vanadium on Mo's site beside O on Se's site in free-standing monolayer 2H-MoSe2 | rev-vdW-DF2 (remark: not checked against measurements) | binding energy of the complex for neutral defects (positive means attraction): 0.17 eV
Te_Se–V_Se complex with the vacancy across the layer in free-standing monolayer 2H-WSe2 | r2SCAN+rVV10 (remark: not checked against measurements) | binding energy of the complex for neutral defects (positive means attraction): -0.08 eV